{"compound": "KNaNdTaO5", "space_group": "P4/nmm", "system": "(112) surface", "method": "r2SCAN", "E_surf [J m-2]": 0.8}
{"compound": "nickeline (nickel arsenide)", "system": "(10-11) facet, spin-unpolarized", "method": "r2SCAN+rVV10", "E_surf [J m-2]": 1.1}
{"compound": "KZnP", "space_group": "P63/mmc", "system": "(11-22) surface", "method": "r2SCAN+rVV10", "E_surf [J m-2]": 0.7}
{"compound": "K2SeO3", "space_group": "P-3", "system": "(11-22) facet", "method": "r2SCAN+rVV10", "remark": "perhaps lowered by a distortion", "E_surf [J m-2]": 0.4}
{"compound": "strontium magnesium tantalate", "space_group": "P-3m1", "system": "(10-11) facet", "method": "r2SCAN", "E_surf [J m-2]": 1.3}
{"compound": "cubic lead hafnate", "system": "(3 1 0) facet", "method": "r2SCAN", "remark": "perhaps lowered by a distortion", "E_surf [J m-2]": 1.0}
{"compound": "YNiBC", "space_group": "P4/nmm", "system": "(0 0 1) facet, spin-unpolarized", "method": "r2SCAN", "E_surf [J m-2]": 1.4}
{"compound": "SrMg8Cd15S24", "space_group": "P1", "system": "(1 1 -1) facet", "method": "r2SCAN", "E_surf [J m-2]": 0.5}
{"compound": "CuGeAsSe", "space_group": "R3m", "system": "(0001) facet", "method": "RPBE", "E_surf [J m-2]": 0.2}
{"compound": "tetragonal dichromium boride", "system": "(0 0 1) facet, spin-unpolarized", "method": "r2SCAN", "E_surf [J m-2]": 3.9}
{"compound": "WOs3", "space_group": "P6_3/mmc", "system": "(10-13) facet", "method": "r2SCAN", "E_surf [J m-2]": 3.4}
{"compound": "Zr3Ag4", "space_group": "I4/mmm", "system": "(0 0 1) facet", "method": "r2SCAN", "E_surf [J m-2]": 1.4}